Simulation summary

compound, space group, functional, remark, mean electron effective mass [electron masses]
Y2SnTe4, C2/m, TASK, doubtful, 0.31
LaBiFeAlO6, R3, DFT (PBEsol), not the ground state; doubtful: two programs disagree under PBEsol, 1.41
Rb2CaMgAs2, P-4m2, r2SCAN meta-GGA, -, 0.19
TaNb3N4, Cm, optB88-vdW, -, 0.48
CdSbI, P21/m, r2SCAN+D3(BJ), -, 0.16
LuInW2O8, P-3m1, r2SCAN meta-GGA, doubtful, 1.33
BeOsSi, I4mm, r2SCAN meta-GGA, -, 0.52
ordered Sn0.2Ge0.4Si0.4, Cm, HISS, -, 0.24
Hf2PtS4Se2, C2/m, r2SCAN meta-GGA, doubtful, 0.40
ordered SrZn0.5Cd0.5OSe, Cm, DFT (PBEsol), -, 0.21
MnAlSn, I4mm, HSE06 hybrid DFT, -, 0.91
Hf2TaIrO8, Cmm2, DFT-LDA, doubtful, 0.63